Calculated properties

| Crystal | Symmetry | System | Method | Density of states N(E) averaged over approximately EF ± 0.4 eV [states/eV per atom] | Spin polarization near the Fermi level [%] | net spin magnetization integrated over the cell [μB] | Maximum spin magnetic moment on a single atom [μB] |
|---|---|---|---|---|---|---|---|
| CrIrGa2 | Fm-3m | substitutional Rh impurity at the Ir site (Rh_Ir), 1 out of 8 | GGA-PBEsol | 0.637 | -27.14 | 23.39 | 2.802 |